Computed values

| Compound | Space group | Case | Method | Remark | Work function [eV] |
|---|---|---|---|---|---|
| PtGaS (001) surface | P21 | 8.4 Å thick film | HISS | doubtful | 5.1 |
| Cu4As | I4/m | (110) surface, 4.1 Å film | N12 | - | 3.9 |
| Pt4Zn3Ga | I4/mmm | (100) surface, 8.0 Å film | PBEsol | - | 4.8 |
| Ni5GeAs2 | - | (001) film, about 11 Å thick (on the ordered crystal's own axes) | r²SCAN | - | 5.0 |
| Hf2ZrTiN2 (010) surface | Amm2 | 15.0 Å thick film | LDA | - | 3.8 |
| Fe5CoNi4 | - | (110) slab, approximately 8 Å in thickness, {310}-oriented in the parent tetragonal frame, platinum in place of the outermost iron | PBEsol | - | 4.7 |
| BaRuIrGe2 (100) surface | I-4m2 | 4.3 Å thick film | TASK | - | 3.7 |
| CoSe2 | P-3m1 | two-dimensional structure, 3L | LDA | - | 5.5 |
| Sr2MnO3Cl (100) surface | P4/nmm | 5.8 Å thick film | PBEsol | - | 3.1 |
| MgZrNi2 | - | (110) slab, ≈9 Å thick, Mg → Zn substitution at the outermost Mg sites | vdW-DF-cx | - | 3.7 |
| Nb2V3Al (10-10) surface | P63/mmc | 8.4 Å thick film | SG4 | - | 3.9 |
| TiIrCoAl (110) surface | P4mm | 8.5 Å thick film | PBEsol | - | 4.7 |
| MgAg2Cu (100) surface | I-4m2 | 5.9 Å thick film | r²SCAN | - | 4.0 |
| Pd2In (010) surface | Pnma | 8.4 Å thick film | MS-B86bl | - | 4.3 |
| BaNiSn (110) surface | P213 | 9.7 Å thick film | SG4 | - | 2.4 |
| NbAs2 (100) surface | C2/m | 16.3 Å thick film | LDA | doubtful | 5.0 |
| Cr4Al | - | (110) slab, ~9 Å thick ({310} of the parent cubic lattice) | HSE06 | - | 3.9 |
| Ti2PdZn (100) surface | I4/mmm | 7.7 Å thick film | PBEsol | - | 4.0 |
| ScHfZn2 (110) surface | Fm-3m | 4.6 Å thick film | PBEsol | - | 3.5 |
| CsGaP (100) surface | Immm | 5.8 Å thick film | HSE06 | doubtful: the run may have ended in a false, metastable or unconverged electronic or spin state | 3.1 |
| CuAl2Se4 | I-42m | (101) surface, 4.8 Å film | optB86b-vdW | - | 6.0 |
| ZnIn8 | - | (100) slab, approx. thickness: 10 Å, orientation: {110} (parent cubic basis), substitution: Hg for outermost In | r²SCAN | - | 4.1 |
| Cu3Sn | - | (111) slab, ≈9 Å thick, Sn → Pt substitution at the outermost Sn sites | TM | - | 5.0 |
| Pt2PdB | Cmcm | (100) surface, 6.7 Å film | HSE06 | - | 5.1 |
| SrPd2Al (010) surface | Pmmn | 13.8 Å thick film | r²SCAN | - | 3.6 |
| CeAl | - | (110) slab, ≈9 Å thick, Ce → La substitution at the outermost Ce sites | PBEsol+SOC | - | 2.8 |
| Y2NiZn | - | (110) slab, ≈10 Å thick, Y → Lu substitution at the outermost Y sites | vdW-DF-cx | - | 3.0 |
| AgCu9 (110) surface | P4/mmm | 7.3 Å thick film | HSE06 | doubtful | 4.3 |
| Cu2AsCl (11-20) surface | P3m1 | 6.6 Å thick film | BLYP | - | 4.9 |
| Hf5AlPb2 (101) surface | I4/mcm | 7.4 Å thick film | HSE03 | - | 3.6 |
| Ti2Rh (001) surface | I4/mmm | 9.7 Å thick film | HSE06 | - | 4.4 |
| PdCuSn (001) surface | I4/mmm | 6.8 Å thick film | PBEsol | - | 4.5 |